Simulation summary

[r2SCAN] Mn2NiGe (space group P4/mmm): density of electronic states g(E) within roughly 0.4 eV on either side of the Fermi level = 0.615 states/eV per atom, spin polarization P close to the Fermi level = -18.80 %, max. atomic spin moment m_s = 3.755 μB
[r2SCAN] Au4InSb3 (space group Cm) (remark: doubtful: it includes the strain energy of another functional's geometry): energy of mixing ΔE_mix (reference states: AuSb and AuIn, both in space group P21/m) = 5.014 meV per atom
[AM05] Ba2O9V3 (space group P2_1, No. 4), Br replacing vanadium (Br(V)) (site 2 of 3), 1 out of 6: M_tot per cell = 2.001 μB, max. atomic spin moment m_s = 0.958 μB
[MACE-MPA-0 (machine-learned potential)] Co5Pd4Ni3 (space group Cm), neutral Co vacancy (next to 6 Co, 5 Ni and 1 Pd), 36-atom cell, from the pure elements: formation energy E_f = 1.69 eV
[LDA] PuIr2 (space group Fd-3m), La substituting for Pu, 1 in 8: density of electronic states g(E) within roughly 0.4 eV on either side of the Fermi level = 2.016 states/eV per atom, spin polarization P close to the Fermi level = 68.45 %, M_tot per cell = 33.25 μB, max. atomic spin moment m_s = 4.685 μB
[PBEsol] AtBa2FO (space group C2/m, No. 12), neutral Ba monovacancy (V(Ba)) (3-fold site), 30-site supercell, all Δμ = 0 relative to the elemental phases: formation energy E_f = 7.75 eV
[LDA] NV2Zn (space group R-3m, No. 166), neutral vanadium antisite on the Zn site, 28-site supercell, all Δμ = 0 relative to the elemental phases (remark: doubtful: it includes the strain energy of another functional's geometry): formation energy E_f = 0.15 eV
[LDA] Br6ReTl2 (space group C2/m, No. 12) (remark: not the ground state): max. atomic spin moment m_s = 2.282 μB